DFT (LDA) run on Ag6AsPSe8 (Pm) (remark: doubtful: it includes the strain energy of another functional's geometry) finished: formation enthalpy = 0.01 eV atom⁻¹
PET-OMAD-S (machine-learned potential) run on Mo2WTa3 (Cmmm) (remark: without LO-TO splitting) finished: maximum zone-center phonon frequency (no LO-TO splitting) = 221 cm^-1
LAK run on K2LaO6At (Fm-3m), I substituting for At, 1 in 4 finished: calculated largest gap near E_F = 1.292 eV, calculated energy of the lowest unoccupied state relative to the highest occupied state = 1.274 eV
r2SCAN+rVV10 run on Ti3Hf4CN6 (R3m), substitutional tin impurity at the titanium site (Sn_{Ti}) (site 1 of 3), 8.33% Sn-doped finished: average DOS within approximately ±0.4 eV of the Fermi level = 0.328 states/eV per atom